Simulation summary

Within PBE+D3(BJ), LaI2 (space group I4/mmm, no. 139) is found to have a mean density of states in a window of roughly ±0.2 eV centred on EF of 0.403 states/eV per atom, an average band velocity magnitude at EF of 4.308 10⁵ m/s, a direction-averaged ωp of 2.453 eV, an ωp (basal plane) of 2.952 eV, a c-axis Drude plasma frequency of 0.785 eV and a ρ0λ averaged over transport directions of 37.50 10⁻¹⁶ Ω m².
Within DFT (PBEsol), W4GaAlC2 (space group P-6m2) (-0.5% uniaxial strain along [0001]) is found to have a mean density of states in a window of roughly ±0.2 eV centred on EF of 0.547 states/eV per atom, an energy relative to the unstrained structure of 0.215 meV per atom and a uniaxial normal stress (compression negative) of -0.959 GPa.
Sc2AgGeN4 (space group P-6m2, no. 187) (+0.75% shear, axes [0001] and [11-20]) was studied in DFT (PBEsol) (remark: doubtful), where its mean density of states in a window of roughly ±0.2 eV centred on EF equals 0.202 states/eV per atom.
Within DFT (PBE), PbCdSSe (space group Pmm2, no. 25) is found to have a mean density of states in a window of roughly ±0.2 eV centred on EF of 0.050 states/eV per atom.
Within DFT (PBE), Zr2Ag (space group I4/mmm, no. 139) (under an applied pressure of 1.5 GPa) is found to have a mean density of states in a window of roughly ±0.2 eV centred on EF of 0.652 states/eV per atom and an average band velocity magnitude at EF of 4.245 10⁵ m/s.
epsilon-TaN (space group P-62m, no. 189) (+3% equibiaxial strain in (0001)) was studied in rev-vdW-DF2 (remark: doubtful: the k-mesh, or the interpolation on it, may be too coarse), where its mean density of states in a window of roughly ±0.2 eV centred on EF equals 0.100 states/eV per atom.
CdGe2SiTe5 (space group P3m1, no. 156) (-2.4% equibiaxial strain in (0001)) was studied in DFT-LDA, where its mean density of states in a window of roughly ±0.2 eV centred on EF equals 0.545 states/eV per atom and its direction-averaged in-plane stress σip (positive for tension) equals -0.848 GPa.
Within DFT (PBE), Sr2ScMnO5F (space group Pmmm) (remark: not the ground state; doubtful) is found to have a mean density of states in a window of roughly ±0.2 eV centred on EF of 0.115 states/eV per atom and a spin polarization ratio near the Fermi energy of 91.53 %.